Calculated properties

1. monoclinic W2As3 (C2/m), [100] axis strained uniaxially by +1.6%: DFT-PBE density of states within about 0.2 eV of the Fermi level 0.392 states/eV per atom, energy relative to the unstrained cell 1.535 meV/atom, uniaxial stress, positive in tension 1.636 GPa